Simulation summary

1. Zr2Pt2Se7Te (P3m1): DFT-r2SCAN DOS within ~0.4 eV of EF 0.187 states/eV per atom
2. Y5NiAu4 (P4/mmm), (101) surface, 6.9 Å film: DFT-PBEsol DOS within ~0.2 eV of EF 0.804 states/eV per atom
3. NbO2I (#62), atomically thin sheet, 2 layers thick: TASK VBM depth below vacuum 6.0 eV
4. (11-20)-oriented BaVF6 surface (#166), 11.1 Å thick film: r²SCAN+rVV10 magnetic moment 0.1 μB per atom
5. FrMnF3 (#221), Cr_Mn, 1-in-6 replacement: DFT-r2SCAN total spin magnetic moment of the cell 1 μB, maximum spin magnetic moment on a single atom 4.393 μB
6. (100)-oriented Mg2CdSe2Te surface (#36), 13.0 Å thick film: PBEsol+D3 EA 3.5 eV
7. (101)-oriented Mn2FeAl3 surface (#123), 5.4 Å thick film: DFT-PBEsol specific surface energy 2.3 J/m^2
8. InGa7P2As6 (Cmm2), Bi substituting for As (site 3 of 3), 1 in 12: DFT-HSE06 theoretical largest gap near EF 1.085 eV, theoretical energy gap between occupied and unoccupied states 1.085 eV
9. (11-20)-oriented RuAgCu2 surface (#156), 8.0 Å thick film: DFT-PBEsol mean distance to the closest neighbouring atom 2.479 angstrom, slab thickness between the outermost nuclei 7.114 angstrom, shortest interatomic distance 2.399 angstrom
10. (100)-oriented MgPtIn surface (#107), 12.1 Å thick film: DFT-r2SCAN theoretical bandgap 0.0 eV
11. Na5InO4 (Pmmn), (100) surface, 11.0 Å film: DFT-HSE06 EA 2.0 eV
12. Nb4Pt (#69), Pt_Nb⁰ (next to 10 Nb and 4 Pt), 35-atom supercell, Nb-rich conditions: DFT-HSE06 (remark: doubtful: it includes the strain energy of another functional's geometry) defect formation enthalpy ΔHf 0.5 eV
13. B19 MoRh: DFT-HSE06 DOS within ~0.2 eV of EF 0.628 states/eV per atom, Fermi velocity averaged over the Fermi surface 6.464 10⁵ m/s
14. ScCu4Al (#216), Sc_Cu⁰, 24-atom host supercell, chemical potentials taken from the elemental phases: DFT-r2SCAN defect formation enthalpy ΔHf 1.7 eV
15. Mg2CdZn3O6 (Pm), neutral Zn vacancy (site 3 of 3), 24-atom cell: DFT-r2SCAN average outward relaxation of the first-neighbor shell around the defect 0.228 angstrom, maximum host-atom displacement 0.297 angstrom
16. CuCo2Te4 (#141): rev-vdW-DF2 DOS within ~0.4 eV of EF 0.444 states/eV per atom
17. (11-20)-oriented 2H-barium nickel trioxide surface (#194), 5.6 Å thick film: DFT-HSE06 theoretical bandgap 3.3 eV
18. Sn4GeS4Se6 (#1), Al_Sn (site 4 of 4), 1-in-8 replacement: optB88-vdW theoretical largest gap near EF 0.367 eV, theoretical energy gap between occupied and unoccupied states 0.000 eV
19. Ag2MnSnS4 (#82), Sb_Sn, 1-in-4 replacement: r²SCAN+rVV10 total spin magnetic moment of the cell 0.946 μB, maximum spin magnetic moment on a single atom 4.291 μB
20. Sc2ZrPd3 (#123): DFT-HSE06 DOS within ~0.2 eV of EF 0.676 states/eV per atom
21. (001)-oriented KLiCu2Cl4 surface (#23), 16.0 Å thick film: mBEEF (remark: doubtful: the result may owe much to the strain of another method's geometry) theoretical Eg (direct) 2.768 eV
22. MgLa3Ag4 (P4/mmm), neutral Mg-on-La antisite (12-fold site), 32-atom cell: DFT-r2SCAN average outward relaxation of the first-neighbor shell around the defect -0.163 angstrom, maximum host-atom displacement 0.249 angstrom
23. Al4PAs3 (#6), V_Al⁰ (site 3 of 4), 32 atoms per supercell: DD-r²SCANH theoretical largest gap near EF 1.445 eV, total spin magnetic moment of the cell 3 μB, maximum spin magnetic moment on a single atom 0.300 μB
24. AgGaOS (P21/c): DFT (LDA) (remark: doubtful: it includes the strain energy of another functional's geometry) formation enthalpy -1.0 eV atom⁻¹